Simulation summary

When Mg2AsP7 in P1 (-2% uniaxial strain along [001]) is calculated with DFT (PBEsol), the strain energy E_s is 2.661 meV/atom and the uniaxial stress (+ tensile, − compressive) is -2.119 GPa.
We ran GFN1-xTB (tight binding) on Ga2Al3P5 in Cm (+0.75% uniaxial strain along [100]) and found that its strain energy E_s is 0.441 meV/atom and its uniaxial stress (+ tensile, − compressive) is 0.866 GPa.
When CdZnTe2 in R3m (-3% biaxial strain in the (0001) plane, other dimensions held) is calculated with bond-order (force field), the strain energy E_s is 16.34 meV/atom and the mean in-plane stress σ_∥ (positive = tensile) is -3.148 GPa.
We ran vdW-DF2 on Ca3SiO in Pnma (-1.5% uniaxial strain along [100]) and found that its strain energy E_s is 1.583 meV/atom and its uniaxial stress (+ tensile, − compressive) is -1.520 GPa.
When BaCuAg2In in I4mm (-3% uniaxial strain along [001]) is calculated with PET-OMat-S (machine-learned potential), the strain energy E_s is 2.039 meV/atom and the uniaxial stress (+ tensile, − compressive) is -0.891 GPa.
When Ir3Co in I4/mmm (-1% uniaxial strain along [001]) is calculated with MACE-MPA-0 (machine-learned potential), the strain energy E_s is 1.790 meV/atom and the uniaxial stress (+ tensile, − compressive) is -4.197 GPa.
We ran PET-MAD-S 1.6+D3(BJ) (machine-learned potential) on Hf2Sn3S2Se8 in P3m1 (+1.5% biaxial strain in the (0001) plane) and found that its strain energy E_s is 4.686 meV/atom and its mean in-plane stress σ_∥ (positive = tensile) is 1.960 GPa.
When delafossite silver indium oxide (+1.2% shear strain between [11-20] and [0001]) is calculated with SevenNet-l3i5 (machine-learned potential), the strain energy E_s is 0.078 meV/atom and the stress in shear is 0.135 GPa.
We ran SOGGA on Ag2HgSnSe4 in Pmn21 (-2% uniaxial strain along [001]) and found that its strain energy E_s is 1.949 meV/atom and its uniaxial stress (+ tensile, − compressive) is -1.140 GPa.
We ran r2SCAN meta-GGA on TlSnSbBr6 in P312 (-1.2% biaxial strain in the (0001) plane) and found that its strain energy E_s is 0.841 meV/atom and its mean in-plane stress σ_∥ (positive = tensile) is -0.278 GPa.
We ran r2SCAN meta-GGA on AlBiS in Cmc21 (-3% biaxial strain in the (001) plane, other dimensions held) (remark: doubtful) and found that its strain energy E_s is 16.66 meV/atom.
We ran MACE-MPA-0 (machine-learned potential) on PdAu2 in C2/m (-2.4% uniaxial strain along [010]) and found that its strain energy E_s is 1.918 meV/atom and its uniaxial stress (+ tensile, − compressive) is -1.422 GPa.
We ran SG4 on Cu2ZnGeTe4 in Ama2 (-0.75% uniaxial strain along [010]) and found that its strain energy E_s is 0.336 meV/atom and its uniaxial stress (+ tensile, − compressive) is -0.505 GPa.
When La2Cu2AlGa5 in Amm2 (+1.2% uniaxial strain along [001]) is calculated with PET-OMat-S (machine-learned potential), the strain energy E_s is 0.554 meV/atom and the uniaxial stress (+ tensile, − compressive) is 0.780 GPa.
We ran CHGNet 0.3.0 (machine-learned potential) on Na2AuCoO4 in Pm (+2% biaxial strain in the (100) plane, other dimensions held) and found that its strain energy E_s is 2.174 meV/atom and its mean in-plane stress σ_∥ (positive = tensile) is 1.144 GPa.
When Cu2Al9 in P2_1/c (+4.5% shear strain between [010] and [100]) is calculated with EAM (force field), the strain energy E_s is 1.711 meV/atom and the stress in shear is 0.711 GPa.